tetragonal AuBaGaIn2 (I4mm) by r2SCAN meta-GGA => magnitude of the Au quadrupole coupling constant 118 MHz, Au NQR frequency ν_NQR (highest line) 59.2 MHz
triclinic F12Sb2Sr (P-1), p-type carriers by r2SCAN + SOC (remark: The holes are so heavy that they may hop rather than move in bands, which the calculation assumes) => (S²σ/τ)_max at T = 900 K 7.3 ×10¹⁰ W/(m K² s)
monoclinic GaNbO4 (C2/m), Va_O, 4i Wyckoff site with reduced coordinates (0.14, 0, 0.02) by HSE06 hybrid DFT => transition level ε(−/2−) measured from the VBM 4.76 eV, transition level ε(−/2−) measured down from the CBM 0.36 eV
Sr2TiPd4Sb3 (P-4m2) by r2SCAN meta-GGA => Curie–Weiss θ 180 K
Sr4Fe4O11 (Cmmm) by r2SCAN meta-GGA => Curie–Weiss θ -474 K
trigonal ordered AgGa0.5Al0.5O2 (P-3m1), Si_Al, in equilibrium with the host's decomposition products by r2SCAN with HSE06 band edges (remark: further charges may be stable) => formation energy at the VBM for charge state +1 -0.02 eV
Ba2PtGa (R3m) by r2SCAN+rVV10 => EFG Vzz (Pt) 29.4 ×10²¹ V/m², (Vxx − Vyy)/Vzz at the Pt site 0.00
trigonal ordered Ge0.25Si0.75O2 (P3221), Al_Si, Wyckoff position 6c at (0.23, 0.5, 0.68), growth conditions giving the defect its lowest formation energy by r2SCAN with HSE06 band edges (remark: further charges may be stable) => formation energy (EF = Eg/2) 0.80 eV
PbSe (111)/Li3P (10-10) heterojunction by r2SCAN+rVV10 with HSE06 band edges (remark: this method missed its lab check) => CBO (PbSe relative to Li3P) -0.57 eV
triclinic Ca4N4Ta (P-1) by r2SCAN shifted to the HSE06 gap => n(0) 2.63, high-frequency relative permittivity 6.91, real part of the complex refractive index at 589 nm 2.28, birefringence Δn at long wavelengths 0.132, birefringence (λ = 589 nm) 0.211, lowest photon energy with direct absorption coefficient α_dir ≥ 1 μm⁻¹ 1.10 eV
La2Ir4PdGe3 (P-4m2) by r2SCAN meta-GGA => (Vxx − Vyy)/Vzz at the La site 0.19
Zn0.875Ni0.125O (P63mc), random alloy by r2SCAN meta-GGA => mean magnitude of ms(Ni) inside atomic spheres 1.59 Bohr magnetons
tetragonal ordered BeGe0.5Si0.5As2 (I-4), Va_As by HSE06 hybrid DFT => transition level ε(+/0) measured from the VBM 0.33 eV, transition level ε(+/0) measured down from the CBM 0.93 eV, transition level ε(0/−) measured from the VBM 0.88 eV, transition level ε(0/−) measured down from the CBM 0.38 eV
orthorhombic IrRuV2 (Immm), 193Ir Mössbauer resonance by r2SCAN meta-GGA => nuclear quadrupole splitting of Ir 0.59 mm/s, EFG Vzz (Ir) 3.76 ×10²¹ V/m², (Vxx − Vyy)/Vzz at the Ir site 0.35
olivine-type Mg2S4Si, Mg_Si by r2SCAN with HSE06 band edges => transition level ε(3+/2+) measured from the VBM 0.20 eV
SnO2 (110) deposited on PdSe (110) by r2SCAN+rVV10 => work of separation (WoS) 0.50 J m⁻², interface dipole (ID) 0.54 eV
tetragonal GaPt2V (P4/mmm) by r2SCAN meta-GGA => EFG Vzz (Pt) 6.61 ×10²¹ V/m², (Vxx − Vyy)/Vzz at the Pt site 0.00
orthorhombic AuFrSe3U (Cmcm), 197Au Mössbauer resonance by r2SCAN+rVV10 => nuclear quadrupole splitting of Au -1.02 mm/s, EFG Vzz (Au) -9.64 ×10²¹ V/m², (Vxx − Vyy)/Vzz at the Au site 0.02
cubic P2Sr3 (Ia-3), T/K = 600 by r2SCAN+rVV10 => Λ_median of heat-carrying phonons 40 nm, median τph (heat carriers) 15 ps
Fm-3m PbTe(100) on Fm-3m CaO(100) by r2SCAN+rVV10 with HSE06 band edges (remark: this method missed its lab check) => CBO (PbTe relative to CaO) -3.39 eV
M-Nb2O5 (I4/mmm), O vacancy, site 16l at 0.07 0.21 0, in the growth that favours it most by r2SCAN with HSE06 band edges (remark: further charges may be stable; By its imaginary polar vibration the perfect crystal would distort at 0 K, and these numbers are for the undistorted form) => formation energy at the VBM for charge state +1 -1.03 eV
triclinic Cr4KSe8V (P-1) by r2SCAN meta-GGA => enthalpy of formation -0.96 eV/atom
SrMgPdCu (R3m) by r2SCAN meta-GGA => T_vis of a 10 nm film 47 %
monoclinic O9P3Sc (Cc), T/K = 300 by r2SCAN meta-GGA => a-axis lattice thermal conductivity 2.4 W m⁻¹ K⁻¹, lattice thermal conductivity along [010] 2.1 W m⁻¹ K⁻¹, lattice thermal conductivity along [001] 2.3 W m⁻¹ K⁻¹
C8H24AuIP2 (Cmcm), 197Au Mössbauer spectrum by r2SCAN+rVV10 => nuclear quadrupole splitting of Au 7.76 mm/s, EFG Vzz (Au) 73.1 ×10²¹ V/m², (Vxx − Vyy)/Vzz at the Au site 0.06
trigonal SSb2Sn2Te4 (P-3m1), conduction electrons by r2SCAN + SOC (remark: The undoped crystal's own electrons and holes change the coefficient by 10 μV/K or more up to 10¹⁸ per cm³ at 300 K, up to 10¹⁹ at 600 K and up to 10²⁰ at 900 K, and the second set's often at heavier doping and lower temperature too. Those values, of which some even have their sign reversed, hang on the gap, and on giving electrons and holes the same relaxation time. r2SCAN usually makes a gap too narrow. HSE06 gives these bands a gap of 0.11 eV) => Seebeck coefficient (1e+21 cm⁻³ doping, 300 K) -50 uV/K
a-Si0.81La0.19O1.482N0.282 by r2SCAN+U with HSE06's shift (remark: a learned potential made the glass) => computed Eg (Tauc) 5.077 eV, RI at 633 nm 1.688
rhombohedral Bi2S4Sn3Te2 (R-3m), conduction electrons by r2SCAN + SOC (remark: The undoped crystal's own electrons and holes change the coefficient by 10 μV/K or more up to 10¹⁹ per cm³ at 300 K, up to 10¹⁹ at 600 K and up to 10²⁰ at 900 K, and the second set's often at heavier doping and lower temperature too. Those values, of which some even have their sign reversed, hang on the gap, and on giving electrons and holes the same relaxation time. r2SCAN usually makes a gap too narrow. HSE06 gives these bands a gap of 0.12 eV) => highest power factor normalised by the relaxation time at room temperature with a Seebeck coefficient of magnitude no less than 100 microvolts per K 1.8 ×10¹⁰ W/(m K² s), highest power factor normalised by the relaxation time at 600 K with a Seebeck coefficient of magnitude no less than 100 microvolts per K 16 ×10¹⁰ W/(m K² s)
hexagonal Se2Zr (P63mc) by HSE06 + SOC => Seebeck coefficient S of the undoped material at 600 K 41 uV/K, Seebeck coefficient S of the undoped material at 900 K -3 uV/K
Lu6Ge4O17 (P2/c), Sb on Ge's site, site 4g at 0.28 0.08 0.23 by DD-RSH-CAM => transition level ε(+/−) measured from the VBM 5.04 eV, transition level ε(+/−) measured down from the CBM 2.13 eV
MgCdS2 (P-4m2) by r2SCAN meta-GGA => rms displacement of Mg along c at 298 K 0.120 Å, r.m.s. amplitude of thermal vibration of Mg transverse to the c-axis at T = 298 K 0.114 Å, rms displacement of Cd along c at 298 K 0.130 Å, r.m.s. amplitude of thermal vibration of Cd transverse to the c-axis at T = 298 K 0.129 Å, r.m.s. amplitude of thermal vibration of S transverse to the c-axis at T = 298 K 0.111 Å
FePS (P21/c) by HSE06 + SOC => S_undoped(600 K) with DOS scattering 843 uV/K, S_undoped(900 K) with DOS scattering 501 uV/K